DFT results

Crystal  Symmetry  System  Method  Remark  Result
HfCoNiSi2  I-4m2  (100) surface plane, 7.4 Å thick layer  PBE+rVV10L  -  N(E) within ~0.2 eV of EF 0.767 states/eV per atom
NiPdSi2  Pmn21  -  GGA-PBEsol  -  N(E) within ~0.2 eV of EF 0.248 states/eV per atom
ordered Hf0.5Zr0.5C  P4/mmm  (110) surface plane, 4.6 Å thick layer  GGA-PBE  doubtful  N(E) within ~0.2 eV of EF 0.073 states/eV per atom
orthorhombic PtSi  -  (001) surface plane, 6.0 Å thick layer  GGA-PBE  -  N(E) within ~0.2 eV of EF 0.535 states/eV per atom
YZrPt2  Amm2  (010) surface plane, 5.3 Å thick layer  PW91  -  N(E) within ~0.2 eV of EF 0.765 states/eV per atom
tetragonal ZrAl3  -  (100) surface plane, 8.0 Å thick layer  r²SCAN  -  N(E) within ~0.2 eV of EF 0.498 states/eV per atom
LiZrSiP  P4/nmm  -  GGA-PBE  -  N(E) within ~0.2 eV of EF 0.177 states/eV per atom
Ti2AlAs  Imm2  -  GGA-PBE  -  N(E) within ~0.2 eV of EF 0.887 states/eV per atom; avg. Fermi velocity vF 2.363 10⁵ m/s
Ni2AuIn2  P3m1  -  GGA-PBE  -  N(E) within ~0.2 eV of EF 0.526 states/eV per atom
InPN2  P3m1  sheet, 3 layers  LDA  -  N(E) within ~0.2 eV of EF 0.216 states/eV per atom
PbGe2C  P-6m2  (11-20) surface, 9.8 Å film  GGA-PBE  -  N(E) within ~0.2 eV of EF 0.262 states/eV per atom
WMo  Cmmm  (010) surface, 6.7 Å film  GGA-PBE  -  N(E) within ~0.2 eV of EF 0.965 states/eV per atom
CeS  Fm-3m  -  WC  doubtful  N(E) within ~0.2 eV of EF 1.730 states/eV per atom
MnCoB4  Pmm2  (110) surface plane, 7.1 Å thick layer  LDA  -  N(E) within ~0.2 eV of EF 0.431 states/eV per atom
Na2Li4InSb  R-3m  (10-10) surface, 5.6 Å film  GGA-PBE  -  N(E) within ~0.2 eV of EF 0.353 states/eV per atom
Au2CdHfSn2  R3m  -  revPBE  -  N(E) within ~0.2 eV of EF 0.229 states/eV per atom
MoSiC2  R3m  -  RPBE  -  N(E) within ~0.2 eV of EF 0.398 states/eV per atom; avg. Fermi velocity vF 3.013 10⁵ m/s
Rb2OsBr6  Fm-3m  (111) surface plane, 17.9 Å thick layer  GGA-PBEsol  -  N(E) within ~0.2 eV of EF 0.578 states/eV per atom; spin polarization near the Fermi level -99.07 %; highest spin moment of any atom 1.167 μ_B
WIrO4  Cmmm  (010) surface, 6.8 Å film  GGA-PBE  -  N(E) within ~0.2 eV of EF 0.873 states/eV per atom
FeSb2  Pnnm  (001) surface plane, 7.8 Å thick layer  GGA-PBEsol  doubtful  N(E) within ~0.2 eV of EF 0.898 states/eV per atom
rock-salt TiN  -  (001) surface plane, 16.8 Å thick layer  GGA-PBEsol  -  N(E) within ~0.2 eV of EF 0.408 states/eV per atom
NaCl-type HfC  -  -  GGA-PBE  -  N(E) within ~0.2 eV of EF 0.133 states/eV per atom
rock-salt ScBi  Fm-3m  (001) surface, 11.9 Å film  BLYP  -  N(E) within ~0.2 eV of EF 0.158 states/eV per atom
Fe  -  (001) slab, ≈13 Å thick, Fe → Mo substitution at the outermost Fe sites  WC  -  N(E) within ~0.2 eV of EF 0.962 states/eV per atom; spin polarization near the Fermi level 17.66 %; highest spin moment of any atom 2.450 μ_B